At the r2SCAN-D4//ωB97X-D3(BJ) level, the gas-phase dissociative ionization e⁻ + BH(NMe2) → BH + NMe2⁺ + 2 e⁻ (remark: not checked against measurements; a ground state's spin is unsure; the ion is taken intact, though it has a lower isomer) shows an Eth (thermochemical, 0 K) of 13.56 eV.
According to r2SCAN-D4//ωB97X-D3(BJ), the gas-phase ion-pair formation e⁻ + SnMe2Cl2 → SnMeCl2⁻ + CH3⁺ + e⁻ (remark: not checked against measurements) has an Eth (thermochemical, 0 K) of 9.75 eV.
According to B2GP-PLYP-D3(BJ)//ωB97X-D3(BJ), the gas-phase dissociative electron attachment e⁻ + TeBr3 → TeBr2 + Br⁻ (remark: not checked against measurements) has an Eth (thermochemical, 0 K) of -2.11 eV.
According to ωB97M-V//ωB97X-D3(BJ), the gas-phase DEA channel Rh(CO)(NH3) + e⁻ → Rh(NH3)⁻ + CO (remark: not checked against measurements) has an Eth (thermochemical, 0 K) of 2.37 eV.